| formula | space group | case | method | remark | result | expt. |
|---|---|---|---|---|---|---|
| F4 K1 Pr1 | Pnma, #62 | - | r2SCAN+rVV10 | 4f moments left out | net magnetic moment 0.00 μB per atom | - |
| Bi1 Sc1 Te3 | R3m, #160 | - | HSE06 hybrid DFT | - | theoretical band gap 1.29 eV | - |
| Ag3 Ba2 In1 | Cm, #8 | (11-2) surface plane | r2SCAN meta-GGA | - | surface energy 0.53 J/m² | - |
| As3 La4 | I-43d, #220 | - | DFT (PBEsol) | - | theoretical band gap 0.00 eV | band gap = 0 eV (anti-Th3P4 type, a metal, no gap) |
| Fe1 Ge1 Li1 O4 | R3, #146 | - | HSE06 hybrid DFT | - | theoretical least direct gap 4.60 eV; density 3.68 g/cm³; energy above competing phases -10 meV/atom | - |
| C2H6N4S2 | C2/c, #15 | - | G0W0 with the Bethe-Salpeter equation (from r2SCAN) | - | energy of the lowest direct exciton by G0W0 and the Bethe-Salpeter equation 4.28 eV; theoretical binding energy of the exciton that the optical gap counts 1.88 eV | - |
| Ge1 H1 La1 Ni1 | P4/nmm, #129 | (201) surface plane, spin polarization neglected | r2SCAN meta-GGA | - | work function 3.59 eV | - |
| CsCl-type LaTl | Pm-3m, #221 | (110) surface plane | r2SCAN meta-GGA | - | work function 3.05 eV | - |
| LuWO4 | P2/c | - | r2SCAN+U | the crystal is unstable | energy to give off O2 5.86 eV per molecule | - |
| F64 Pb1 Si15 | P-43m, #215 | - | rev-vdW-DF2 | - | net magnetic moment 0.00 μB per atom | - |
| Hf2 Ir1 | Fd-3m, #227 | - | r2SCAN meta-GGA | - | density 15.51 g/cm³; energy above competing phases 42 meV/atom; cohesive energy 7.39 eV/atom; states at Fermi level 0.87 per eV per atom | - |
| Ni16 O48 Sn15 W1 | R3, #146 | - | r2SCAN+U | - | formation energy -1.62 eV per atom | - |